DFT results

According to DFT-HSE06, Tl3InTiGeO10 (Pmn2_1) has a calculated Eg (direct) of 2.16 eV, a calculated Eg (with SOC) of 2.06 eV, a ρ_calc of 8.56 g/cm^3 and an energy above the lowest-energy combination of other phases of 23 meV/atom.
At the DFT-r2SCAN level, Zr9Be8PbSi8Bi (P3m1) shows a calculated band gap of 0.0 eV.
According to DFT-r2SCAN, Sr2CoMnSi2O10 (P21) has an E_f of -2.5 eV atom⁻¹.
At the RPBE level, the (112) surface of Cu6GaGe (P4/mmm) (slab: large) shows a DFT-RPBE adsorption energy E_ads of H of -0.12 eV, a DFT-RPBE adsorption energy E_ads of S of -0.84 eV and a RPBE adsorption energy difference E_ads(H) − E_ads(S) of 0.71 eV.
According to r2SCAN+rVV10, a (11-1)-oriented surface of Sn2Ta2O7 (C2/c) has an E_surf of 0.9 J m⁻².
According to r2SCAN+rVV10, CaLa2Te4 (R-3m) has a cell volume per atom of 37 Å³/atom.
According to r2SCAN+rVV10, the (0001) surface of Y7N6F2 (R-3m) has an E_vac − EF of 2.4 eV.
According to r2SCAN, with the LDA for the positron, Cu3Ru4O12 (Im-3) has a bulk positron lifetime of 189 ps.
At the DFT-HSE06 level, Mg3W2TeO12 (P2/c) shows a ρ_calc of 6.40 g/cm^3 and an energy above the lowest-energy combination of other phases of -8 meV/atom.
According to r2SCAN+rVV10, Co4Sb9As3 (R-3) has a ρ_calc of 7.54 g/cm^3, an energy above the lowest-energy combination of other phases of 28 meV/atom and a cohesive energy per atom of 3.56 eV atom⁻¹.
At the DFT-r2SCAN level, a (100)-oriented surface of Li2SrBr4 (C2/m) shows an ionization potential of 7.4 eV.
At the DFT-r2SCAN level, Hf3Cu2Ag (P4/nmm) (remark: the magnetic order is undecided) shows a magnetic moment of 0.2 μB/atom.
According to r2SCAN+rVV10, Ca12Bi8Sc11NbS16 (P-3m1) has an E_f of -1.8 eV atom⁻¹.
According to r2SCAN+rVV10, KBa2PCl2 (P63mc) has a cell volume per atom of 34 Å³/atom.
At the r2SCAN+rVV10 level, HoErOs4 (P6_3mc) shows a rigidity modulus of 52 GPa and a modulus of elasticity of 145 GPa.
At the DFT-r2SCAN level, Pd3Al (Pm-3m) shows an E_f of -0.6 eV atom⁻¹.
At the DFT-r2SCAN level, Na3LiDy4Pd24O32 (Im-3) (no spin) shows a cell volume per atom of 12 Å³/atom.
According to DFT-r2SCAN, In7GaAl8As16 (P-4) has a magnetic moment of 0.0 μB/atom.
According to r2SCAN+rVV10, InSnI3 (Pnma) has a compression modulus of 14 GPa.
According to G₀W₀@r2SCAN, before the exciton, LiIn5Se8 (F-43m) has a calculated G0W0 band gap without excitonic effects of 0.86 eV.
According to r2SCAN+rVV10, SrCaYAgHg2O6 (P2_1/m) has a magnetic moment of 0.0 μB/atom.
According to DFT-r2SCAN, a (201)-oriented surface of SrPd2Bi2 (P4/nmm) has an E_vac − EF of 3.7 eV.
According to r2SCAN+rVV10, Li3B8N8 (C2/m) has an E_f of -1.2 eV atom⁻¹.
At the SCAN level, Cr3SnC6SbTe2 (P3m1) shows a ρ_calc of 5.04 g/cm^3 and a total DOS at the Fermi energy of 0.21 per eV per atom.